Simulation summary

Compound; System; Theory; Minimum non-bonding separation of adsorbate S from surface H [Å]
EtSH adsorbed on β-Si3N4(0001) with 6.0 NH2 and 6.0 NH per nm²; molecular adsorption, coverage 0.67 nm⁻²; r²SCAN+rVV10; 2.86